According to optB88-vdW//rev-vdW-DF2, the reaction Al(CH3CH(CH2)CH3)2F* → Al(CH3CH(CH2)CH3)2* + F* on Al/Rh-terminated RhAl(110) (remark: this method puts whole depositions too far uphill) has a ΔE of reaction with adsorbates at infinite separation of 0.61 eV. At the r2SCAN+rVV10 level, the reaction Mo(CO)6 → Mo(CO)5* + CO at a full inhibitor layer of butylamine (bound by BuNH2 + OH* → C4H10N* + H2O; 3.6 per nm²) on OH-terminated amorphous Al$_{2}$O$_{3}$ (7.2 OH nm⁻²) (lateral cell area: 1.11 nm²) (remark: not checked against measurements; one patch of a glass that a learned potential made; the slab has a lower form) shows a reaction energy before product desorption, relative to the separated reactants of 0.66 eV. According to rev-vdW-DF2//r2SCAN+rVV10, the reaction SiH3(nBu) → C4H11Si* + H* (by C-H scission, with the H going to the surface's N; SiH3(nBu) = butylsilane) on clean TiN(100) (lateral cell area: 1.16 nm²) (remark: not checked against measurements) has a reaction energy before product desorption, relative to the separated reactants, with the surface annealed of 0.10 eV. At the r2SCAN+rVV10//rev-vdW-DF2 level, the reaction Si(CH3)2(N(C(CH3)(NCH(CH3)2))(CH(CH3)2))* → iPr-amd* + Si(CH3)2* on Cu(111) (iPr-amd: N,N'-diisopropylacetamidinate) (remark: not checked against measurements) shows a ΔE of reaction with adsorbates at infinite separation of 0.28 eV.